Task: estimate the LAK ΔSCF on r2SCAN geometries result for a metal with a share of the trapped electrons at an O vacancy holding one H (charge -1; with two electrons trapped on metals) in amorphous In-Ga-Zn oxide (In:Ga:Zn = 10:1:1) (remark: not checked against measurements; a learned potential made the glass; without the cell's charged background, about 0.2 eV higher per unit of positive charge; most sites may ionize in a larger cell; some sites aren't minima in HSE06; some sites include a lasting rearrangement of the glass; most sites are probably less stable than at charge +1).
Answer: core-level In 3d binding-energy shift (relative to its element's mean in the defect-free film, mean over the 6 sites where it's bonded to 3 O) -0.38 eV, core-level In 3d binding-energy shift (relative to its element's mean in the defect-free film, mean over the 4 sites where it's bonded to 3 O and 1 H) -0.26 eV and core-level In 3d binding-energy shift (relative to its element's mean in the defect-free film, mean over the 20 sites where it's bonded to 4 O) -0.40 eV